Q: What does optB88-vdW give for Pt3NiCuAl7 [Amm2, no. 38]?
A: The density of electronic states g(E) within roughly 0.4 eV on either side of the Fermi level is 0.371 states/eV per atom.

Q: What does r2SCAN+SOC give for As substituting for Sb (9-fold site) in BaPd6Sb4 [P-6m2] (1 in 12)?
A: The density of electronic states g(E) within roughly 0.4 eV on either side of the Fermi level is 0.469 states/eV per atom.

Q: What does PBEsol give for delta-Pd2Al3?
A: The density of electronic states g(E) within roughly 0.4 eV on either side of the Fermi level is 0.238 states/eV per atom.

Task: estimate the HSEsol result for Y3TiGa12 [P4/mmm].
Answer: density of electronic states g(E) within roughly 0.4 eV on either side of the Fermi level 0.352 states/eV per atom

Task: estimate the MGGAC result for a neutral vacancy on the yttrium sublattice (4-fold site) in Y5InGa2 [I4/mcm, no. 140] (32-atom cell).
Answer: density of electronic states g(E) within roughly 0.4 eV on either side of the Fermi level 0.635 states/eV per atom

Task: estimate the HSE06 result for NaGaTe2 [C2/m, no. 12].
Answer: density of electronic states g(E) within roughly 0.4 eV on either side of the Fermi level 0.211 states/eV per atom

Q: What does PBEsol give for an yttrium-for-lanthanum substitution in La2Ru2CGe2 [C2/m, no. 12] (1 in 8)?
A: The density of electronic states g(E) within roughly 0.4 eV on either side of the Fermi level is 0.506 states/eV per atom.

Task: estimate the r2SCAN+rVV10 result for a lead-for-tin substitution (next to 3 S and 3 Se) in NbSn4S8Se2 [P-3m1, no. 164] (1 in 16).
Answer: density of electronic states g(E) within roughly 0.4 eV on either side of the Fermi level 0.179 states/eV per atom

Task: estimate the HSE06 result for Fe substituting for Ni in LaNiO3 [R-3c] (1 in 8) (remark: doubtful: the cells may differ in a second way, such as a distortion that only some of them made, so their differences needn't come from the stated change).
Answer: density of electronic states g(E) within roughly 0.4 eV on either side of the Fermi level 0.056 states/eV per atom and maximum local spin moment 3.865 Bohr magnetons

Task: estimate the r2SCAN result for a neutral vacancy on the tantalum sublattice (next to 5 Pd and 9 Ta) in Ta3Pd2 [I4/mmm, no. 139] (25-atom cell).
Answer: density of electronic states g(E) within roughly 0.4 eV on either side of the Fermi level 0.743 states/eV per atom

Q: What does mBEEF give for TiNb4TaC6 [P1, no. 1]?
A: The density of electronic states g(E) within roughly 0.4 eV on either side of the Fermi level is 0.327 states/eV per atom.

Task: estimate the rVV10 result for a neutral molybdenum antisite on the tin site (site 1 of 2) in NbMoSn2S8 [Pmm2, no. 25] (24-atom cell).
Answer: density of electronic states g(E) within roughly 0.4 eV on either side of the Fermi level 0.534 states/eV per atom

Task: estimate the r2SCAN+rVV10 result for a cobalt-for-palladium substitution (next to 7 In, 6 Pd and 1 Zn) in Pd6ZnIn5 [C2/m, no. 12] (1 in 12).
Answer: density of electronic states g(E) within roughly 0.4 eV on either side of the Fermi level 0.322 states/eV per atom, spin polarization near EF -5.54 % and maximum local spin moment 1.768 Bohr magnetons

Task: estimate the HSE06 result for CaNi4Sn2 [I4/mcm].
Answer: density of electronic states g(E) within roughly 0.4 eV on either side of the Fermi level 0.403 states/eV per atom

Q: What does PBEsol give for a neutral vacancy on the titanium sublattice in TiNbWN3 [P-6, no. 174] (36-atom cell) (remark: doubtful: the average over energy may be far from the value at the Fermi level itself, and can even change the other way)?
A: The density of electronic states g(E) within roughly 0.4 eV on either side of the Fermi level is 0.181 states/eV per atom.

Q: What does TM give for Ba2SrAg6 [P-31m, no. 162]?
A: The density of electronic states g(E) within roughly 0.4 eV on either side of the Fermi level is 0.427 states/eV per atom.

Task: estimate the r2SCAN result for a neutral Ti vacancy (next to 6 C) in Ti4C3N [Pm-3m] (32-atom cell).
Answer: density of electronic states g(E) within roughly 0.4 eV on either side of the Fermi level 0.254 states/eV per atom

Q: What does r2SCAN+rVV10 give for PdCo7Si2Ge2 [Pm, no. 6]?
A: The density of electronic states g(E) within roughly 0.4 eV on either side of the Fermi level is 0.617 states/eV per atom, the spin polarization near EF is -40.21 % and the maximum local spin moment is 1.256 Bohr magnetons.

Q: What does TM give for a gold-for-silver substitution in SrAgSi [I-4m2, no. 119] (1 in 10)?
A: The density of electronic states g(E) within roughly 0.4 eV on either side of the Fermi level is 0.545 states/eV per atom.

Task: estimate the r2SCAN result for a neutral native silicon interstitial in CaZn4Si3 [P4/mmm, no. 123] (32-atom cell).
Answer: density of electronic states g(E) within roughly 0.4 eV on either side of the Fermi level 0.205 states/eV per atom

Q: What does r2SCAN give for a scandium-for-titanium substitution (site 1 of 3) in Ti3Ta4NbC4 [P3m1, no. 156] (8.33% Sc)?
A: The density of electronic states g(E) within roughly 0.4 eV on either side of the Fermi level is 0.606 states/eV per atom.

Q: What does PBEsol give for a neutral Mo vacancy (site 2 of 5) in TaNbMo5P7 [P3m1] (42-atom cell)?
A: The density of electronic states g(E) within roughly 0.4 eV on either side of the Fermi level is 0.405 states/eV per atom.

Q: What does optB88-vdW give for Ti3VC3 [Cmcm, no. 63] (remark: doubtful: the average over energy may be far from the value at the Fermi level itself, and can even change the other way)?
A: The density of electronic states g(E) within roughly 0.4 eV on either side of the Fermi level is 0.467 states/eV per atom.

Q: What does r2SCAN give for a neutral vacancy on the scandium sublattice (site 1 of 2) in Sc2HfTaC4 [P2/m, no. 10] (32-atom cell)?
A: The density of electronic states g(E) within roughly 0.4 eV on either side of the Fermi level is 0.386 states/eV per atom.

Q: What does optB88-vdW give for a mercury-for-indium substitution (12-fold site) in In2Au2Sn3 [I4mm, no. 107] (1 in 10)?
A: The density of electronic states g(E) within roughly 0.4 eV on either side of the Fermi level is 0.406 states/eV per atom.

Q: What does r2SCAN give for a calcium-for-yttrium substitution (next to 1 Sn, 6 Y and 7 Zn) in Y4Zn3Sn [R-3m, no. 166] (1 in 16)?
A: The density of electronic states g(E) within roughly 0.4 eV on either side of the Fermi level is 0.586 states/eV per atom.

Task: estimate the r2SCAN result for a magnesium-for-zinc substitution (6-fold site) in SrZn2 [P63/mmc, no. 194] (1 in 24).
Answer: density of electronic states g(E) within roughly 0.4 eV on either side of the Fermi level 0.502 states/eV per atom

Task: estimate the PBEsol result for InAg17Te12 [C2, no. 5].
Answer: density of electronic states g(E) within roughly 0.4 eV on either side of the Fermi level 0.390 states/eV per atom

Q: What does HSE03+SOC give for a neutral scandium antisite on the lanthanum site in LaScAl4 [C2/m, no. 12] (36-atom cell)?
A: The density of electronic states g(E) within roughly 0.4 eV on either side of the Fermi level is 0.491 states/eV per atom.

Task: estimate the r2SCAN result for C14 Laves phase TiCr2.
Answer: density of electronic states g(E) within roughly 0.4 eV on either side of the Fermi level 0.672 states/eV per atom

Q: What does PBEsol give for a zinc-for-nickel substitution (11-fold site) in CaNi6As4 [P-6m2, no. 187] (1 in 18)?
A: The density of electronic states g(E) within roughly 0.4 eV on either side of the Fermi level is 0.572 states/eV per atom.

Task: estimate the optB88-vdW result for a copper-for-platinum substitution in Ir3Pt [I4/mmm, no. 139] (1 in 8).
Answer: density of electronic states g(E) within roughly 0.4 eV on either side of the Fermi level 1.092 states/eV per atom